Calculated properties

crystal & space group & case & theory & ¹¹⁵In nuclear quadrupole coupling constant [MHz] & atomic spin population (Voronoi partitioning) [electrons] \\
\hline
bixbyite In$_2$O$_3$ & Ia$\bar{3}$, No. 206 & Ru$_{\mathrm{In}}$ center, charge +1, spin 1, on the In site with 6 O at a mean 2.18 Å, about Ci symmetry, nucleus: In with 6 O at 2.12 to 2.22 Å, 3.83 Å from the atom with the most spin, mean of 2 alike & PBEsol on HSE06 geometries & -117 & 0.001 \\